[transition-state theory on r²SCAN+rVV10] amorphous SiOₓ with x = 1.75 (modelled as Si40O70), reaction Si-O + HBr → Si-Br + H-O of one molecule with one Si-O bond, at one 1.65 Å bond picked for a low transition state, with the attacked Si bonded to 3 O and 1 Si, and the leaving O to 2 Si at an angle of 135° to the bond (remark: not checked against measurements; the glass is a bond-switching model; rough, as the saddle's unstable mode wasn't resolved; no tunnelling or back reaction): base-10 logarithm of the ZPE-inclusive rate prefactor in s⁻¹ at 25 °C = 10.9, base-10 logarithm of the unimolecular rate constant in s⁻¹ for reaction of the pre-reactive complex at 400 °C = 8.0, log10 of the reaction rate per bond in s⁻¹ at 400 °C, in equilibrium with the gas at 1 bar = 1.7, base-10 logarithm of the ZPE-inclusive rate prefactor in s⁻¹ at 400 °C = 11.6, base-10 logarithm of the unimolecular rate constant in s⁻¹ for reaction of the pre-reactive complex at 900 °C = 9.8, log10 of the reaction rate per bond in s⁻¹ at 900 °C, in equilibrium with the gas at 1 bar = 3.2
[transition-state theory on r²SCAN+rVV10] TiO2 (amorphous), reaction Ti-O + H2S → Ti-SH + H-O of one molecule with one Ti-O bond, attack at Ti 5-fold coordinated by O, leaving O 2-fold coordinated by Ti with a 143° bond angle, one 2.08 Å bond chosen for low TS and product energies (remark: not checked against measurements; a learned potential made the glass; other bonds change too; includes the molecule's move from another atom, where it may react more easily; the attacked bond doesn't fully break; no tunnelling or back reaction): base-10 logarithm of the ZPE-inclusive rate prefactor in s⁻¹ at 25 °C = 14.4, base-10 logarithm of the ZPE-inclusive rate prefactor in s⁻¹ at 400 °C = 13.5, base-10 logarithm of the ZPE-inclusive rate prefactor in s⁻¹ at 900 °C = 13.2
[transition-state theory on r²SCAN+rVV10] silicon-rich hydrogenated amorphous silicon nitride (SiN:H) with 13% H (modelled as Si52N56H16), reaction Si-H + NH3 → Si-NH2 + H2 of one molecule with one Si-H bond, at one 1.48 Å bond picked as typical, with the attacked Si bonded to H at 1.48, N at 1.75, N at 1.76 and Si at 2.25 Å, and the leaving H to 1 Si (remark: not checked against measurements; the glass is a bond-switching model; no tunnelling or back reaction): base-10 logarithm of the ZPE-inclusive rate prefactor in s⁻¹ at 900 °C = 12.6
[transition-state theory on r²SCAN+rVV10] fluorosilicate glass (SiOF) with 7% F (modelled as Si36F8O68), reaction Si-O + HBr → Si-Br + H-O of one molecule with one Si-O bond, at one 1.62 Å bond picked for a low transition state, with the attacked Si bonded to 1 F and 3 O, and the leaving O to 2 Si at an angle of 133° to the bond (remark: not checked against measurements; the glass is a bond-switching model; rough, as the saddle's unstable mode wasn't resolved; no tunnelling or back reaction): base-10 logarithm of the ZPE-inclusive rate prefactor in s⁻¹ at 25 °C = 9.9, base-10 logarithm of the unimolecular rate constant in s⁻¹ for reaction of the pre-reactive complex at 400 °C = 0.4, log10 of the reaction rate per bond in s⁻¹ at 400 °C, in equilibrium with the gas at 1 bar = -3.1, base-10 logarithm of the ZPE-inclusive rate prefactor in s⁻¹ at 400 °C = 10.3, base-10 logarithm of the unimolecular rate constant in s⁻¹ for reaction of the pre-reactive complex at 900 °C = 4.7, log10 of the reaction rate per bond in s⁻¹ at 900 °C, in equilibrium with the gas at 1 bar = 0.4
[transition-state theory on r²SCAN+rVV10] amorphous SiCN:H dielectric whose H atomic fraction is 21% (represented by Si46N32C26H28), reaction Si-H + H2 → Si-H + H2 of one molecule with one Si-H bond, one site selected for low TS energy, d(Si–H) = 1.49 Å, attacked Si with 1 H, 1 N and 2 C neighbors, leaving H with 1 Si (remark: not checked against measurements; the glass is a bond-switching model; other bonds change too; no tunnelling or back reaction): base-10 logarithm of the ZPE-inclusive rate prefactor in s⁻¹ at 25 °C = 9.7, base-10 logarithm of the ZPE-inclusive rate prefactor in s⁻¹ at 400 °C = 9.5, base-10 logarithm of the ZPE-inclusive rate prefactor in s⁻¹ at 900 °C = 9.3
[transition-state theory on r²SCAN+rVV10] amorphous Si2N2O, reaction Si-O + H2S → Si-SH + H-O of one molecule with one Si-O bond, at one 1.61 Å bond picked as typical, with the attacked Si bonded to 1 O and 3 N, and the leaving O to 2 Si at an angle of 163° to the bond (remark: not checked against measurements; a learned potential made the glass; other bonds change too; the highest of 2 saddles; includes the molecule's move from another atom, where it may react more easily; a higher saddle may lie on the way; no tunnelling or back reaction): base-10 logarithm of the ZPE-inclusive rate prefactor in s⁻¹ at 25 °C = 12.2, base-10 logarithm of the unimolecular rate constant in s⁻¹ for reaction of the pre-reactive complex at 400 °C = -7.1, base-10 logarithm of the ZPE-inclusive rate prefactor in s⁻¹ at 400 °C = 12.6, base-10 logarithm of the unimolecular rate constant in s⁻¹ for reaction of the pre-reactive complex at 900 °C = 1.4, base-10 logarithm of the ZPE-inclusive rate prefactor in s⁻¹ at 900 °C = 12.7
[transition-state theory on r²SCAN+rVV10] borosilicate glass (BSG) with 4 B atoms per 15 Si atoms (Si30B8O72 cell), reaction Si-O + NH3 → Si-NH2 + H-O of one molecule with one Si-O bond, cleavage of one 1.62 Å bond chosen for a low-lying transition state, between an attacked Si bonded to 4 O and a leaving O bonded to 1 B and 1 Si with a bond angle of 126° (remark: not checked against measurements; the glass is a bond-switching model; the highest of 2 saddles; rough, as the saddle's unstable mode wasn't resolved; a higher saddle may lie on the way; no tunnelling or back reaction): base-10 logarithm of the ZPE-inclusive rate prefactor in s⁻¹ at 900 °C = 11.2
[transition-state theory on r²SCAN+rVV10] amorphous SiO2 with one OH group to six Si (modelled as Si36O75H6), reaction Si-OH + H2S → Si-SH + H2O of one molecule with one Si-OH bond, at one 1.61 Å bond picked as typical, with the attacked Si bonded to 4 O, and the leaving O to 1 H and 1 Si at an angle of 120° to the bond (remark: not checked against measurements; the glass is a bond-switching model; no tunnelling or back reaction): base-10 logarithm of the ZPE-inclusive rate prefactor in s⁻¹ at 900 °C = 12.7
[transition-state theory on r²SCAN+rVV10] organosilicate glass (SiCOH) with one methyl group to three Si (modelled as Si30C10O55H30), reaction Si-CH3 + CH3OH → Si-OCH3 + CH4 of one molecule with one Si-CH3 bond, at one 1.83 Å bond picked for a low product, with the attacked Si bonded to 3 O and 1 C, and the leaving C to 3 H and 1 Si at angles of 110°, 111° and 112° to the bond (remark: not checked against measurements; the glass is a bond-switching model; no tunnelling or back reaction): base-10 logarithm of the ZPE-inclusive rate prefactor in s⁻¹ at 25 °C = 12.4, base-10 logarithm of the unimolecular rate constant in s⁻¹ for reaction of the pre-reactive complex at 400 °C = -5.4, log10 of the reaction rate per bond in s⁻¹ at 400 °C, in equilibrium with the gas at 1 bar = -10.1, base-10 logarithm of the ZPE-inclusive rate prefactor in s⁻¹ at 400 °C = 11.5, base-10 logarithm of the unimolecular rate constant in s⁻¹ for reaction of the pre-reactive complex at 900 °C = 1.5, log10 of the reaction rate per bond in s⁻¹ at 900 °C, in equilibrium with the gas at 1 bar = -4.2
[transition-state theory on r²SCAN+rVV10] sp²-bonded amorphous BN, reaction B-N + H2S → B-SH + H-N of one molecule with one B-N bond, at a typical 1.42 Å bond making B–N–B angles of 102° and 115°, target B bonded to 3 N, leaving N to 3 B (remark: not checked against measurements; the glass is a bond-switching model; the attacked bond doesn't fully break; no tunnelling or back reaction): base-10 logarithm of the ZPE-inclusive rate prefactor in s⁻¹ at 900 °C = 12.8
[transition-state theory on r²SCAN+rVV10] amorphous SiBCN with 8% H (modelled as Si28B24N54C8H10), reaction B-N + CH3OH → B-OCH3 + H-N of one molecule with one B-N bond, at one 1.51 Å bond picked as typical, with the attacked B bonded to 2 N and 1 C, and the leaving N to 1 B and 2 Si at angles of 124° and 140° to the bond (remark: not checked against measurements; the glass is a bond-switching model; the attacked bond doesn't fully break; no tunnelling or back reaction): base-10 logarithm of the ZPE-inclusive rate prefactor in s⁻¹ at 25 °C = 13.0, base-10 logarithm of the ZPE-inclusive rate prefactor in s⁻¹ at 400 °C = 11.7, base-10 logarithm of the ZPE-inclusive rate prefactor in s⁻¹ at 900 °C = 11.3
[transition-state theory on r²SCAN+rVV10] hydrogenated amorphous silicon carbide (SiC:H) with 42% H (modelled as Si40C44H60), reaction Si-Si + H2S → Si-SH + H-Si of one molecule with one Si-Si bond, at one 2.47 Å bond picked as typical, with the attacked Si bonded to 3 C and 1 Si, and the leaving Si to 3 C and 1 Si at angles of 101°, 110° and 119° to the bond (remark: not checked against measurements; the glass is a bond-switching model; no tunnelling or back reaction): base-10 logarithm of the ZPE-inclusive rate prefactor in s⁻¹ at 900 °C = 13.5
[transition-state theory on r²SCAN+rVV10] borophosphosilicate glass with three B and two P to 14 Si (modelled as Si28B6P4O75), reaction Si-O + HBr → Si-Br + H-O of one molecule with one Si-O bond, at one 1.6 Å bond picked for a low product, with the attacked Si bonded to 4 O, and the leaving O to 1 B and 1 Si at an angle of 140° to the bond (remark: not checked against measurements; the glass is a bond-switching model; rough, as the saddle's unstable mode wasn't resolved; no tunnelling or back reaction): base-10 logarithm of the ZPE-inclusive rate prefactor in s⁻¹ at 900 °C = 10.9
[transition-state theory on r²SCAN+rVV10] Zr2Al2O7 (amorphous), reaction Al-O + H2 → Al-H + H-O of one molecule with one Al-O bond, one site selected for a low-lying product, d(Al–O) = 1.81 Å, attacked Al with 5 O neighbors, leaving O with 2 Al and 1 Zr, ∠ at O = 104° and 136° from this bond (remark: not checked against measurements; a learned potential made the glass; the attacked bond doesn't fully break; no tunnelling or back reaction): base-10 logarithm of the ZPE-inclusive rate prefactor in s⁻¹ at 25 °C = 13.7, base-10 logarithm of the ZPE-inclusive rate prefactor in s⁻¹ at 400 °C = 13.3, base-10 logarithm of the ZPE-inclusive rate prefactor in s⁻¹ at 900 °C = 13.1
[transition-state theory on r²SCAN+rVV10] GeSe2 (amorphous), reaction Ge-Se + H2 → Ge-H + H-Se of one molecule with one Ge-Se bond, at a typical Ge–Se–Ge linkage of 98°, breaking bond 2.37 Å, target Ge bonded to 4 Se, leaving Se to 2 Ge (remark: not checked against measurements; a learned potential made the glass; other bonds change too; no tunnelling or back reaction): base-10 logarithm of the ZPE-inclusive rate prefactor in s⁻¹ at 25 °C = 10.5, base-10 logarithm of the ZPE-inclusive rate prefactor in s⁻¹ at 400 °C = 10.4, base-10 logarithm of the ZPE-inclusive rate prefactor in s⁻¹ at 900 °C = 10.3
[transition-state theory on r²SCAN+rVV10] HfSiO4 (amorphous), reaction Hf-O + CH3OH → Hf-OCH3 + H-O of one molecule with one Hf-O bond, at a typical 2.02 Å bond making Hf–O–Hf angles of 113° and 147°, target Hf bonded to 6 O, leaving O to 3 Hf (remark: not checked against measurements; a learned potential made the glass; other bonds change too; includes the molecule's move from another atom, where it may react more easily; the attacked bond doesn't fully break; no tunnelling or back reaction): base-10 logarithm of the ZPE-inclusive rate prefactor in s⁻¹ at 25 °C = 14.4, base-10 logarithm of the ZPE-inclusive rate prefactor in s⁻¹ at 400 °C = 13.5, base-10 logarithm of the ZPE-inclusive rate prefactor in s⁻¹ at 900 °C = 13.3
[transition-state theory on r²SCAN+rVV10] hydrogenated amorphous carbon (a-C:H) with 36% H (modelled as C96H54), reaction C=C + NH3 → C(NH2)-CH of one molecule with one C=C bond, at one 1.34 Å bond picked as typical, with the attacked C bonded to 1 H and 2 C, and the double bond's other C to 3 C at angles of 117° and 126° to the bond (remark: not checked against measurements; the glass is a bond-switching model; no tunnelling or back reaction): base-10 logarithm of the ZPE-inclusive rate prefactor in s⁻¹ at 25 °C = 14.0, base-10 logarithm of the unimolecular rate constant in s⁻¹ for reaction of the pre-reactive complex at 400 °C = -6.6, log10 of the reaction rate per bond in s⁻¹ at 400 °C, in equilibrium with the gas at 1 bar = -19.6, base-10 logarithm of the ZPE-inclusive rate prefactor in s⁻¹ at 400 °C = 13.0, base-10 logarithm of the unimolecular rate constant in s⁻¹ for reaction of the pre-reactive complex at 900 °C = 1.4, log10 of the reaction rate per bond in s⁻¹ at 900 °C, in equilibrium with the gas at 1 bar = -9.1
[transition-state theory on r²SCAN+rVV10] amorphous As2Se3, reaction As-Se + HF → As-F + H-Se of one molecule with one As-Se bond, at one 2.49 Å bond picked for a low transition state, with the attacked As bonded to 3 Se, and the leaving Se to 2 As at an angle of 90° to the bond (remark: not checked against measurements; a learned potential made the glass; no tunnelling or back reaction): base-10 logarithm of the ZPE-inclusive rate prefactor in s⁻¹ at 25 °C = 14.3, base-10 logarithm of the unimolecular rate constant in s⁻¹ for reaction of the pre-reactive complex at 400 °C = 7.2, log10 of the reaction rate per bond in s⁻¹ at 400 °C, in equilibrium with the gas at 1 bar = 2.6, base-10 logarithm of the ZPE-inclusive rate prefactor in s⁻¹ at 400 °C = 13.4, base-10 logarithm of the unimolecular rate constant in s⁻¹ for reaction of the pre-reactive complex at 900 °C = 9.5, log10 of the reaction rate per bond in s⁻¹ at 900 °C, in equilibrium with the gas at 1 bar = 4.1